Computed values

Rh<sub>2</sub>Au<sub>2</sub>Ge<sub>2</sub>Se<sub>7</sub>S (space group Cm) | HSE06 | E<sub>mix</sub> (ref. AuRhGeS<sub>4</sub> and AuRhGeSe<sub>4</sub>, both Imma): 5.621 meV per atom
RhAuGeSeS<sub>3</sub> (space group C2/m) | PBEsol | E<sub>mix</sub> (ref. AuRhGeS<sub>4</sub> and AuRhGeSe<sub>4</sub>, both Imma): 7.747 meV per atom